DFT results

At the optB88-vdW level, orthorhombic Cr3Au5 in Cmmm, orthorhombic (remark: not the ground state) shows a magnetic moment per atom of 1.58 Bohr magnetons per atom.
According to HSE06 hybrid DFT, rhombohedral Co3CuAl3 in R3m, rhombohedral (uniaxial strain ∥ [0001]: +3%) has a magnetic moment per atom of 0.74 Bohr magnetons per atom.
At the rVV10 level, tetragonal NbMnNi2 in I4/mmm, tetragonal (spin-parallel state) shows a magnetic moment per atom of 0.58 Bohr magnetons per atom.
According to r2SCAN meta-GGA, hexagonal CuCrO2 (copper(I) chromite) in P6_3/mmc, hexagonal ((0001) in-plane biaxial strain of -1.5%) has a magnetic moment per atom of 0.75 Bohr magnetons per atom.
According to DFT (PBEsol), orthorhombic BaGd2NiO5 in Immm, orthorhombic has a magnetic moment per atom of 1.68 Bohr magnetons per atom.
At the OFR2 level, tetragonal ScTiFe2C in P4/mmm, tetragonal (in the ScMnFe2C lattice) shows a magnetic moment per atom of 0.00 Bohr magnetons per atom.
At the PBEsol+SOC level, Co2PtNi in P4/mmm (-0.8% biaxial strain in the (001) plane) shows a magnetic moment per atom of 1.12 Bohr magnetons per atom.
At the rVV10 level, tetragonal HfCr4Al3 in P4/mmm, tetragonal shows a magnetic moment per atom of 1.19 Bohr magnetons per atom.
According to DFT (PBEsol), monoclinic TaVSi3C5 in Cm, monoclinic has a magnetic moment per atom of 0.03 Bohr magnetons per atom.
According to DFT-LDA, tetragonal TaCoCu2Al4 in P4/mmm, tetragonal has a magnetic moment per atom of 0.00 Bohr magnetons per atom.
According to DFT (PBEsol), tetragonal Pu2SOF2 in P-4m2, tetragonal (P-4m2 ordered phase, 100% dissimilar pairs) has a magnetic moment per atom of 1.67 Bohr magnetons per atom.
At the SOGGA level, tetragonal MnCoZrSi2 in I-4m2, tetragonal shows a magnetic moment per atom of 0.38 Bohr magnetons per atom.
According to DFT (PBEsol), orthorhombic TiCr2NbO8 in C222, orthorhombic (in the TiV2NbO8 lattice) has a magnetic moment per atom of 0.42 Bohr magnetons per atom.
According to mBEEF, tetragonal MnN (manganese mononitride) in I4/mmm, tetragonal (biaxially strained by +2% in the (100) plane, cell otherwise fixed) has a magnetic moment per atom of 0.00 Bohr magnetons per atom.
At the r2SCAN meta-GGA level, CaCrF6 in R-3 shows a magnetic moment per atom of 0.25 Bohr magnetons per atom.
According to BLYP, cubic HfZr3Co4Ni4In4 in P-43m, cubic has a magnetic moment per atom of 0.21 Bohr magnetons per atom.
At the MS-PBEl level, tetragonal rutile vanadium(IV) oxide (spin-parallel state) shows a magnetic moment per atom of 0.33 Bohr magnetons per atom.
According to vdW-DF2, trigonal WCrSi4C6 in P3m1, trigonal has a magnetic moment per atom of 0.16 Bohr magnetons per atom.
At the MGGAC level, TaMnIr2 in Pmmm (at 6 GPa) (remark: not the ground state) shows a magnetic moment per atom of 0.00 Bohr magnetons per atom.
At the AM05 level, tetragonal Pt3Ni in P4/mmm, tetragonal (uniaxial strain ∥ [001]: -0.8%) shows a magnetic moment per atom of 0.35 Bohr magnetons per atom.
According to r²SCAN-L, orthorhombic Mn2B2Ga in Cmmm, orthorhombic has a magnetic moment per atom of 0.17 Bohr magnetons per atom.
At the WC level, cubic WRhCoCu in F-43m, cubic (remark: doubtful) shows a magnetic moment per atom of 0.18 Bohr magnetons per atom.
According to r2SCAN meta-GGA, tetragonal Mn4Co2GaSi in P-4m2, tetragonal (biaxially strained by +2.4% in the (001) plane, cell otherwise fixed) (remark: doubtful: the run may have ended in a false, metastable or unconverged electronic or spin state) has a magnetic moment per atom of 1.93 Bohr magnetons per atom.
At the r2SCAN meta-GGA level, monoclinic Ca2FeN2 in C2/m, monoclinic (remark: not the ground state) shows a magnetic moment per atom of 0.41 Bohr magnetons per atom.